Compound  Symmetry  System  Functional  Remark  Calculated band-gap energy [eV]  measured
SnO2  P-3m1, no. 164  -  PBE+D3(BJ)  -  1.74  SnO2 (P42/mnm): band gap 3.5 eV (approximate)
Zn2PI (11-20)  P3m1, no. 156  4.0-Å-thick slab  HSE06@PBE  -  3.71  -
LuYO3 (11-20)  P3m1, no. 156  3.6-Å-thick slab  PBEsol  -  2.82  -
ZrHfO4 (010)  Pmmn, no. 59  3.5-Å-thick slab  r2SCAN  -  4.17  -
AgBiO2  R-3m, no. 166  -  HSE06  -  1.80  -
WCrSi4  C2/m  (100) surface, 7.7 Å film  rev-vdW-DF2  doubtful  0.00  -
TiTa (010)  Cmmm, no. 65  9.3-Å-thick slab  vdW-DF-cx  -  0.00  -
Ga4S3Te3  Cm  -  PBE+D3  -  0.00  -